Q: What does MACE-MPA-0 (machine-learned potential) give for Ti3NiAgAl (I4/mmm)?
A: The E_f is -0.18 eV atom⁻¹.